First-principles data

Q: What does r2SCAN ΔSCF on r2SCAN+rVV10 geometries give for a C atom (in C6H6N; bonded to H and 2 C; C-C 1.38 to 1.40 Å; one of 2 alike) of the adsorbed product of the step OH* + aniline → NHPh* + H2O on bixbyite-phase Y₂O₃(111) after hydroxylation, with 3.1 OH/nm² in bridging positions (adsorbate coverage of 0.52 per nm²) (remark: its lab check passed, but had no case like this; the product may have lower forms)?
A: The core-level C 1s binding energy (from the vacuum level of the adsorbate-free surface, calibrated to one measured line) is 288.95 eV.